Within r2SCAN+rVV10, V substituting for Mn in YMn2Pd9 in P4/mmm (1 in 4) (remark: not the ground state) is found to have a density of states within about 0.4 eV of the Fermi level of 0.774 states/eV per atom, a spin polarisation near the Fermi level of 2.96 %, a net spin moment of the cell of 15.66 μB and a largest spin moment on one atom of 4.314 μB.
Mn_Cu^{0} in MnCuSrSe3 in P21/m (24-atom supercell) was studied in DFT-PBEsol, where its density of states within about 0.4 eV of the Fermi level equals 0.426 states/eV per atom, its spin polarisation near the Fermi level equals 70.85 %, its net spin moment of the cell equals 21.98 μB and its largest spin moment on one atom equals 3.907 μB.
O_i^{0} in Pd7Ru in Fm-3m (32-atom supercell) was studied in DFT-PBEsol, where its density of states within about 0.4 eV of the Fermi level equals 1.521 states/eV per atom.
As_Nb in Cr3Si-type triniobium aluminide (1 out of 24) was studied in hybrid DFT (HSE06), where its density of states within about 0.4 eV of the Fermi level equals 0.751 states/eV per atom.
In substituting for Ge (site 2 of 3) in Sn2Ge3 in C2/m (1 in 18) was studied in DFT (LDA), where its density of states within about 0.4 eV of the Fermi level equals 0.153 states/eV per atom.
Sn2MoNb5 in P-4m2 was studied in SG4, where its density of states within about 0.4 eV of the Fermi level equals 1.024 states/eV per atom.
Within DFT-PBEsol, Mn_V (6-fold site) in V3Ti2C4 in C2/m (1 out of 9) is found to have a density of states within about 0.4 eV of the Fermi level of 0.462 states/eV per atom, a spin polarisation near the Fermi level of 5.03 %, a net spin moment of the cell of 1.498 μB and a largest spin moment on one atom of 1.422 μB.
ZrPdF6 in R-3 was studied in vdW-DF3-opt1, where its density of states within about 0.4 eV of the Fermi level equals 0.612 states/eV per atom.
Within DFT (LDA), S_Te in In3Y10Te3 in P-62m (1 out of 6) is found to have a density of states within about 0.4 eV of the Fermi level of 0.814 states/eV per atom.
A neutral H interstitial in Ta6WC7 in P-1 (42-atom cell) was studied in DFT-PBEsol (remark: doubtful: it relaxed to a cell whose proportions differ from the given one's by over 8%), where its density of states within about 0.4 eV of the Fermi level equals 0.323 states/eV per atom.
Within DFT-PBEsol, Ga substituting for Zn in Sc4Ir2PdZn in R-3m (1 in 4) is found to have a density of states within about 0.4 eV of the Fermi level of 0.564 states/eV per atom.
Within hybrid DFT (HSE06), BiSn4Te5 in R-3m is found to have a density of states within about 0.4 eV of the Fermi level of 0.410 states/eV per atom.
Ag_In in indium(II) telluride (InTe) in Fm-3m (1 out of 16) was studied in DFT-PBEsol, where its density of states within about 0.4 eV of the Fermi level equals 0.385 states/eV per atom.
La2Ni3Au4 in Fmmm was studied in hybrid DFT (HSE06), where its density of states within about 0.4 eV of the Fermi level equals 0.376 states/eV per atom.
Ni5CuTe8 in I-4m2 was studied in BLYP, where its density of states within about 0.4 eV of the Fermi level equals 0.640 states/eV per atom.
Mo_W (site 4 of 5) in W5V2C2N5 in P3m1 (6.67% Mo-doped) was studied in DFT-PBEsol, where its density of states within about 0.4 eV of the Fermi level equals 0.326 states/eV per atom.
TiNiSi-type AlPdY was studied in hybrid DFT (HSE06), where its density of states within about 0.4 eV of the Fermi level equals 0.390 states/eV per atom.
FeLa2MgS6 in R-3 was studied in DFT-PBEsol, where its density of states within about 0.4 eV of the Fermi level equals 0.481 states/eV per atom, its spin polarisation near the Fermi level equals -65.86 % and its largest spin moment on one atom equals 1.514 μB.
Within DFT-PBEsol, Mo_Ru in orthorhombic ruthenium diboride (1 out of 8) (remark: doubtful: the average over energy may be far from the value at the Fermi level itself, and can even change the other way) is found to have a density of states within about 0.4 eV of the Fermi level of 0.202 states/eV per atom.
Within BEEF-vdW, Ta_Ti in Nb2Ti in I4/mmm (1 out of 9) is found to have a density of states within about 0.4 eV of the Fermi level of 1.627 states/eV per atom.
PtCo4Ir3 in P4mm was studied in vdW-DF-cx, where its density of states within about 0.4 eV of the Fermi level equals 1.339 states/eV per atom, its spin polarisation near the Fermi level equals -14.62 % and its largest spin moment on one atom equals 1.617 μB.
Within SG4, Co3Si4 in C2/m is found to have a density of states within about 0.4 eV of the Fermi level of 0.753 states/eV per atom.
Sr7Bi3O2 in I4/mmm was studied in TM, where its density of states within about 0.4 eV of the Fermi level equals 0.445 states/eV per atom.
Within DFT (LDA), BaZn3P3 in Pm-3n is found to have a density of states within about 0.4 eV of the Fermi level of 0.180 states/eV per atom.
Ba4As in I4/m was studied in DFT (r2SCAN), where its density of states within about 0.4 eV of the Fermi level equals 0.884 states/eV per atom.
Within DFT (LDA), Al_Ge (site 2 of 4) in CuZr2Ge4 in Cmcm (6.25% Al-doped) is found to have a density of states within about 0.4 eV of the Fermi level of 0.344 states/eV per atom.
In_Al in AlW3 in Pm-3n (1 out of 8) was studied in DFT-PBEsol, where its density of states within about 0.4 eV of the Fermi level equals 0.391 states/eV per atom.
Within DFT (r2SCAN), a neutral Fe vacancy in ZrFe6Ge6 in P6/mmm (39-atom cell) (remark: not the ground state) is found to have a density of states within about 0.4 eV of the Fermi level of 0.516 states/eV per atom, a spin polarisation near the Fermi level of -14.59 %, a net spin moment of the cell of 37.97 μB and a largest spin moment on one atom of 2.497 μB.
Within DFT (r2SCAN), PtPd5ScLaSi in Cm is found to have a density of states within about 0.4 eV of the Fermi level of 0.364 states/eV per atom.
Cl_S (next to 3 Cu and 1 S) in Cu4NaS4 in P-3m1 (25% Cl-doped) was studied in DFT (LDA), where its density of states within about 0.4 eV of the Fermi level equals 0.633 states/eV per atom.
Fe3Al4 in C2/m was studied in rMS-RPBEl, where its density of states within about 0.4 eV of the Fermi level equals 0.454 states/eV per atom, its spin polarisation near the Fermi level equals -24.06 % and its largest spin moment on one atom equals 2.104 μB.
Within hybrid DFT (HSE06), LaLiGe2 in Pnma is found to have a density of states within about 0.4 eV of the Fermi level of 0.213 states/eV per atom.